First-principles data

- Nb3Mo3IrAl (R3): r²SCAN density 10.08 g/cm3, mean NN distance 2.597 Å, lattice constant a 7.162 Å, unit-cell parameter c 8.743 Å, average of the 12 shortest interatomic distances from the Ir site 2.829 Å
- InGa2P2As (I-4m2): PET-OMat-S (machine-learned potential) elastic constant C44 46.92 GPa, Poisson's ratio (Voigt–Reuss–Hill average) 0.261, empirically estimated Vickers hardness 5.524 GPa, v_L (polycrystal) 4.972 km s⁻¹, S-wave velocity of the polycrystalline material 2.827 km s⁻¹, Debye temperature derived from elastic moduli 326.0 K